- Cd$_2$Pb$_2$S$_3$Se in No. 166: LDA calculated E$_g$ (direct) 0.584 eV